Task: estimate the LAK on r2SCAN geometries result for an O atom (bonded to 1 In, 1 Ga and 1 Zn; to 1 In, 2 Ga and 1 Zn without the defect; 2.34 Å from the defect) at an O vacancy (charge +2; the missing O was bonded to 1 In, 1 Ga and 1 Zn; nearest metals In at 2.2 Å, Ga at 2.4 Å, Zn at 2.7 Å, Zn at 2.8 Å and In at 3.2 Å) in amorphous InGaZnO4 (remark: such values missed their lab check; a learned potential made the glass).
Answer: quadrupole coupling C_Q of ¹⁷O 5.62 MHz